First-principles data

compound; space group; case; theory; remark; result
slab of Ge(111) whose top-layer atoms are each capped with one H; -; etch step (*Ge)SiH2F + HF(g) → *GeH + SiH2F2(g) (HF breaking the last Si-Ge back bond), in-plane cell area of 1.25 nm²; transition-state theory on HSE06-D3(BJ)//r²SCAN+rVV10; r2SCAN+rVV10 missed its lab check on barriers; "log10 of the reaction rate per free site in s⁻¹ from the gas phase at 1 Torr and 25 °C -17.3; log10 of the reaction rate per free site in s⁻¹ from the gas phase at 1 Torr and 250 °C -8.9; log10 of the reaction rate per free site in s⁻¹ from the gas phase at 1 Torr and 600 °C -4.3; log base 10 of the per-second reaction rate constant of the adsorbed species at 25 °C -12.0; log base 10 of the per-second reaction rate constant of the adsorbed species at 250 °C -1.9"
O-covered Mo(110) (0.50 ML, threefold sites, 2×1); -; "N atom (in C12H30HfN3; bonded to 2 C and Hf; one of 3 alike) of reacted Hf(NEt2)4 (split into C12H30HfN3 (on O) and C4H10N (on Mo)), adsorbed at a surface density of 0.55 × 10¹⁴ per cm²"; RPBE ΔSCF on r²SCAN+rVV10 geometries; "its lab check passed, but had no case like this; other products may be lower"; E_B(N 1s) (E_F = 0, calibrated to one experimental line) 397.49 eV
Cl_i defect in amorphous In-Zn oxide, cation ratio In:Zn = 2:1; -; mean value over the sites; HSE06 + transition-state theory with r²SCAN prefactors; "a learned potential made the glass; not checked against measurements; a lower hop is often missed; one hop doesn't show how mobile it is"; "log10 k_hop for Cl relocating by its lowest-barrier hop, k in s⁻¹, q = -1, 100 °C -5.9; log10 k_hop for Cl relocating by its lowest-barrier hop, k in s⁻¹, q = -1, 250 °C -0.5; log10 k_hop for Cl relocating by its lowest-barrier hop, k in s⁻¹, q = -1, 400 °C 2.4"
indium gallium oxide (amorphous, 1 In per 5 Ga); -; "Ga atom (bonded to 4 O; 1.90 Å from the defect) at an O vacancy with two H 4.2 and 7.2 Å away (charge +2; as one H on metal and a hydroxyl; the missing O was bonded to 3 Ga; the metals nearest to the vacant site are Ga at 1.9 Å, Ga at 2.2 Å, Ga at 2.3 Å, Ga at 3.0 Å and Ga at 3.0 Å)"; r²SCAN; "such values missed their lab check; a learned potential made the glass"; "gallium-71 quadrupolar coupling C_Q 18.0 MHz; η_Q 0.44"
product complex of the gas-phase protolysis RhCp(CO)2 + CH3CH2OH → Rh(CH3CH2O)(CO)2 + CpH; -; S = 0; ωB97X-D3(BJ); -; "H–C distance (bond formed in the reaction) 1.10 Å; MBO of the H–C bond that forms in the reaction 0.92"
amorphous In-Ga-Zn-O (In:Ga:Zn = 2:1:3); -; "In atom (bonded to 6 O; 3.69 Å from the defect) at interstitial H (charge +1; as a hydroxyl; nearest metals In at 2.6 Å, Ga at 2.6 Å, In at 2.7 Å, In at 3.1 Å and In at 3.2 Å)"; HSE06 on r²SCAN geometries; "such values missed their lab check, which had only other elements; a learned potential made the glass; includes a lasting rearrangement of the glass"; indium-115 quadrupolar coupling C_Q 137 MHz
tungsten carbide; P6̄m2; WC-type crystal, 1D strain normal to (0001), transverse cell dimensions held constant; r²SCAN; past the first instability in r2SCAN; "in-plane normal stress in the [21̄1̄0] direction at the highest stress (tensile positive, compressive negative) 21.8 GPa; in-plane normal stress perpendicular to [21̄1̄0] at maximum stress (tension positive) 21.8 GPa; minimum W–C distance at maximum stress among atoms that are neighbors in the unstrained crystal 2.46 Å; max. W-C interatomic distance at max. stress (zero-strain neighbor list) 2.46 Å"
the gas-phase protolysis Si(CH3)3(N(CH3)2) + CH3CH2OH → Si(CH3)2(N(CH3)2)(OCH2CH3) + CH4; -; -; ωB97M-V//ωB97X-D3(BJ); -; "H(products) − H(reactants) at 298 K -121.5 kJ/mol; ΔG of reaction at 100 °C and 1 bar -110.2 kJ/mol; ΔG of reaction at 200 °C and 1 bar -106.3 kJ/mol; ΔG of reaction at 300 °C and 1 bar -102.1 kJ/mol; ΔG of reaction at 400 °C and 1 bar -97.8 kJ/mol"
gallium antimonide; -; Li interstitial; DD-RSH-CAM; "a lower state may be missing; this method missed its lab check"; "max. stable charge state q 1 e; lowest stable charge state 0.00 e"
tetragonal ZrO₂ in P42/nmc with Mg at 3.12% of the cation sites, compensating O vacancies at 1.56% and non-compensating O vacancies at 1.56% of the O sites; -; σ = 0, single SQS configuration, Zr₃₁MgO₆₂; r²SCAN+rVV10; -; volume per cation 33.39 Å³
first transition state of HF-mediated Si-O bond cleavage in water for Si(CH₃)F₂-OSiH₃, a cluster representing low-k organosilicate glass (OSG); -; "3 further explicit waters, etchant at 1 mol/L, associative path; at this point: Si-F forms and 2 H transfers"; B3LYP-D4/C-PCM; -; "Si-O bond distance (bond to the leaving group) 1.643 Å; imag. freq. (abs. value) 215 cm-1; Si-F distance (forming bond) 2.218 Å; angle between the forming bond and the leaving-group bond 82 degrees"
Si(100)-(2×1):OH,H (one OH and one H per dimer, same-side OH ordering along the row); -; one impact of a neutral 25 eV Ar atom, along the normal, aimed 0.1 Å from the highest Si atom, closest distance of the line 0.97 Å to H 2.0 Å above the top and 0.73 Å to O 1.5 Å above the top, with the slab at 0 K, depths taken from the host's highest atom, positive beneath, negative above; r²SCAN molecular dynamics; "the total energy wasn't well conserved; one trajectory, not a mean"; "E_kin of the slab at 39.3 fs 13.14 eV; E_kin of the slab at 53 fs 13.29 eV; E_kin of the slab at 128.1 fs 6.61 eV; E_kin of the slab at 209.5 fs 7.27 eV; E_kin of the slab at 247.2 fs 7.50 eV; E_kin of the slab at 313.6 fs 5.61 eV"
diamond(100)-(2×1):F, one F per dimer carbon atom; -; etch step (*C)2(*CF)CF + HF(g) → (*C)2CF2 + *CHF (HF breaking the C-C dimer bond), in-plane cell area of 1.01 nm²; HSE06-D3(BJ)//r²SCAN+rVV10 with a CCSD(T) cluster correction; r2SCAN+rVV10 missed its lab check on barriers; "intrinsic activation barrier (referenced to the adsorbed reactants) 6.88 eV; ΔE‡ measured from the separated reactants 6.82 eV; energy barrier for the reverse reaction 1.01 eV; overall reaction barrier, taken as the greatest climb from any state to one after it 6.88 eV"
vertical heterostructure of one ZrS₂ monolayer on one polar α-In₂Se₃-type In₂Te₃ monolayer; -; 2×2/√3×√3 stacking, 30° rotation, mismatch taken up by the polar layer, its dipole and fourfold-coordinated side facing ZrS₂; optB86b-vdW; "not checked against measurements; rough, as the gap is nearly or fully closed"; "E_v vs. top-surface vacuum level -5.414 eV; E_C − E_vac,top -5.485 eV"
amorphous Al2O3 on amorphous In3GaZn2O8; -; "O atom (bonded to 1 Ga at 1.83 Å, 1 Zn at 1.84 Å and 1 In at 2.16 Å; 3.7 Å from the defect's centre; 1.8 Å into the amorphous In3GaZn2O8 from the interface) at an In vacancy with added H (charge 0; 1.7 Å into the amorphous In3GaZn2O8 from the interface) in a stack"; HSE06 ΔSCF; "atoms' shifts narrowly missed their lab check; one small model of the interface"; O 1s BE shift vs. the same atom without the defect -0.17 eV
amorphous La2O3; -; reaction La-O + H2 → La-H + H-O of one molecule with one La-O bond, at one 2.31 Å bond picked as typical, with the attacked La bonded to 5 O, and the leaving O to 4 La at angles of 98°, 103° and 124° to the bond, in the product; r²SCAN+rVV10; "a learned potential made the glass; other bonds change too; the attacked bond doesn't fully break"; "net Bader charge of the lanthanum atom under attack 2.04 e; Bader charge q(O) of the leaving atom -1.37 e; Bader charge of the molecule's attacking hydrogen -0.64 e; Bader charge q(H) of the transferred atom 0.60 e"
bare Al(111); -; ordered monolayer of the carboxylic acid C19H38O2 (R-COOH → RCOO* + ½ H2, R = octadecyl), 3.63 molecules per nm², 1 per cell; r²SCAN+rVV10 on rev-vdW-DF2 geometries; not checked against measurements; substrate workfunction (WF) before SAM deposition 4.17 eV
indium gallium oxide (amorphous, 3 In per 1 Ga); -; "O atom (neighbours Ga at 1.88 Å (which has 4 O), In at 2.09 Å (5 O), In at 2.15 Å (5 O); 2.45 Å from the defect) at an O vacancy holding one H (charge +1; as H on metal; the missing O was bonded to 3 In and 1 Ga; nearest metals Ga at 1.8 Å, In at 2.2 Å, In at 2.3 Å, In at 2.8 Å and Ga at 3.4 Å)"; LAK on r²SCAN geometries; "such values missed their lab check; a learned potential made the glass"; "¹⁷O QCC (C_Q) 5.35 MHz; η_Q 0.44"
otherwise H-covered 2×1 surface of 3C-SiC(001); -; "reaction H2(g) + Cl* → H* + HCl(g) (exchange with a surface group; the two bonds swap partners) at a surface Si atom, H adsorbed on a neighbouring Si atom, 1.52 nm² slab cell"; ωB97M-V//r²SCAN+rVV10; not checked against measurements; "adsorption energy prior to reaction, negative for binding -0.05 eV; ΔE_rxn from the separated reactants to the separated products 0.81 eV; reaction energy to the adsorbed product state, referenced to the separated reactants, before desorption 0.64 eV; desorption energy of the gaseous product 0.17 eV"
Mo/Si-terminated tetragonal MoSi₂(110) surface with subsurface interstitial O; -; adsorbate density 9.3 O nm⁻² (5/cell), lowest-energy subsurface position of the weakest-bound atom for depths down to 2.15 Å, remaining adsorbates on the surface; rev-vdW-DF2; metastable, as a structure with a displaced host atom lies lower; "Δz of O from the topmost clean-surface atoms (positive outward) -0.42 Å; nearest-neighbor O–Si distance 1.66 Å; d(O–O) to the nearest other atom of the adlayer 2.49 Å; Bader effective charge of O -1.42 e"
baddeleyite-type hafnium oxide; -; complex of a substitutional Zr impurity at the Hf site and a substitutional Y impurity at the Hf site, charge 0, spin 1/2, about C1 symmetry, nucleus: Zr with 7 O at 1.99 to 2.26 Å, part of the defect, 3.72 Å from the atom with the most spin; HSE06; "the isotropic part is numerically unsure by about 3 MHz; the isotropic part lacks core polarization"; isotropic ⁹¹Zr HFCC 0.46 MHz
amorphous In-Ga-Zn oxide (In:Ga:Zn = 1:3:6); -; "Zn atom (neighbours O at 1.88, 1.90, 1.92 and 2.21 Å; nearest metal Zn at 2.94 Å; 2.33 Å from the defect) at interstitial H (charge +1; as a hydroxyl; nearest metals Zn at 2.3 Å, Ga at 2.5 Å, Ga at 2.6 Å, Zn at 2.7 Å and Ga at 3.1 Å)"; HSE06 on r²SCAN geometries; "such values missed their lab check; a learned potential made the glass"; "QCC C_Q for Zn-67 38.5 MHz; η_Q 0.27"
organosilicate glass (SiCOH) with CH3/Si = 1 (Si₂₂C₂₂O₃₃H₆₆ model); -; reaction Si-O + CH3OH → Si-OCH3 + H-O of one molecule with one Si-O bond, one typical bond, r = 1.63 Å, θ(Si–O–Si) = 148°, nearest neighbors of attacked Si: 3 O and 1 C, of leaving O: 2 Si; transition-state theory on r²SCAN+rVV10; "not checked against measurements; the glass is a bond-switching model; no tunnelling or back reaction"; base-10 logarithm of the ZPE-inclusive rate prefactor in s⁻¹ at 900 °C 12.0
palladium silicide; P6̄2m; bound C–vacancy pair, with the vacancy on the Si site,, lowest in energy of the symmetry-distinct Si sites; PBEsol on rescaled r²SCAN geometries; not checked against measurements; "log₁₀ c_v for 50% C trapping at 100 °C (c_v in vacancies per host atom) -15.3; log₁₀ c_v for 50% C trapping at 400 °C (c_v in vacancies per host atom) -9.1; log₁₀ c_v for 50% C trapping at 800 °C (c_v in vacancies per host atom) -6.3"
TiN(100) (clean surface); -; "O atom (in C4H10AlO; bonded to C and Al, and to Ti of the surface) of the adsorbed product of the step AlMe2(OiPr) → AlMe(OiPr)* + Me*, adsorbed at a surface density of 0.86 × 10¹⁴ per cm²"; r²SCAN+rVV10; "the program warned about the relaxation's electronic state; the product may have lower forms"; "bond length d(O-C) 1.42 Å; bond length d(O-Al) 1.73 Å; r(O_ads–Ti_surf) 2.24 Å; perpendicular height above the outermost heavy atom of the adsorbate-free substrate 2.1 Å"
pseudomorphic Si on Si0.75Ge0.25(001); -; "Si atom (bonded to 4 Si at 2.36 to 2.37 Å; 4.1 Å from the defect's centre; 0.7 Å into the Si from the interface) at interstitial H (charge +1; 1.3 Å into the Si from the interface) in a stack"; HSE06; one small model of the interface; ground-state intrinsic atomic orbital (IAO) charge on the silicon atom 0.00 e
amorphous-phase InGaZnO₄; -; "O atom (bonded to 2 Ga and 1 Zn; 4.00 Å from the defect) at an O vacancy with one H 2.1 Å away (charge -1; as H on metal; the missing O was bonded to 1 Ga and 2 Zn; the metals nearest to the vacant site are Zn at 1.4 Å, Ga at 1.6 Å, Zn at 2.8 Å, Zn at 3.4 Å and Zn at 3.6 Å)"; LAK on r²SCAN geometries; "such values missed their lab check; a learned potential made the glass; metals trap two of the electrons, and in HSE06 such forms are almost never as stable as charge +1; the sign means little, as η is near 1"; ¹⁷O QCC (C_Q) -4.27 MHz
aqueous cleavage of the Ge-Ge bond of GeH3-GeH3 (a cluster model of germanium) by water (helped by NH3); -; reactants plus 3 explicit H2O, etchant conc. 1 M, direct non-adduct route; PBE0-D3(BJ)/SMD//B3LYP-D4; this method missed its lab check; "relative Gibbs energy of the pre-reactive complex (25 °C, separated reactants as zero) 23.3 kJ/mol; first-step activation free energy measured from the separated reactants (Ge–O formation with Ge–Ge scission and H transfer, 25 °C) 120.9 kJ/mol; G_rel of the intermediate after bond scission and attachment of a new group to the center (25 °C, reference: separated reactants) 109.1 kJ/mol; ΔG(separated reactants → TS2) at 25 °C (H transfer) 127.5 kJ/mol; ΔG(separated reactants → product complex) at 25 °C 49.6 kJ/mol"
acetylacetone (enol) adsorbed on GaN(0001), with three Cl for every four top Ga atoms; -; molecular adsorbate, areal density 0.95 nm⁻²; r²SCAN+rVV10; the slab has an unscreened polarization field; "Bader net charge on the adsorbed molecule or its fragments 0.00 e; adsorption-induced vacuum level shift -0.18 eV"
rutile (titanium dioxide); -; substitutional Tc impurity at the Ti site, charge +2, spin 1/2, about C2 symmetry, nucleus: O with 3 Ti at 1.93 to 1.97 Å, 5.45 Å from the atom with the most spin, mean of 4 alike; HSE06; -; "isotropic hyperfine parameter a for ¹⁷O -1.68 MHz; ¹⁷O dipolar hyperfine coupling T (A∥ = a_iso + 2T) -0.09 MHz; nuclear quadrupole coupling constant of ¹⁷O 1.71 MHz; quadrupolar asymmetry parameter η_Q 0.80; Voronoi atomic spin population ρ 0.001 electrons"
aqueous reaction of HF₂⁻ and NH₄⁺ with Si(NH₂)(OH)₂-NHSiH₃ (a model cluster for Si3N4) that breaks the Si–N bond; -; associative alternative to the most favorable pathway found, 1 M etchant as a preformed complex, 3 added explicit waters; ωB97M-V/SMD//B3LYP-D4; "this method missed its lab check; ωB97M-V's Si-N barriers are far below those from measured etch rates"; effective activation Gibbs energy at 25 °C (maximum rise above the lowest preceding minimum, reactants included) 52.7 kJ/mol
the reaction Ru(acac)3* → Ru(acac)2* + acac* on Ru(10-15) precovered with 1.2 acac per nm²; -; 1.69 nm² cell, acac: acetylacetonate; rev-vdW-DF2; the barrier may be far too high, as the path may not begin at the reactant's lowest pose; "Ru-O bond length in the transition state (breaking bond) 2.74 Å; ν‡ (magnitude of the imaginary frequency, fixed slab) 110 cm-1; net atomic Bader charges summed over the adsorbate in the transition state -1.62 e; zero-point energy correction to the forward activation energy -0.06 eV"